Within DFT-r2SCAN, WNi3Pd2 (Cmmm) is found to have a reflectivity (450 nm) of 67 %, a reflectivity (550 nm) of 68 %, a reflectivity (633 nm) of 66 % and a reflectivity (650 nm) of 65 %.